## chalcopyrite NaPN2 (space group I-42d)
r2SCANh results
ΔEf: -0.82 eV atom⁻¹